First-principles data

According to rev-vdW-DF2, adsorbed SiH3Cl on the silicon-terminated (111) surface of NiSi2 already bearing 5.2 CH2CHCH2 per square nanometer (supercell area of 1.15 nm²) (remark: the surface itself rearranges; the layer has a lower arrangement that the search missed; the search may have missed a lower arrangement of the layer) has a Si-H bond length within the adsorbate of 1.49 Å and a Si-Cl bond length within the adsorbate of 2.07 Å.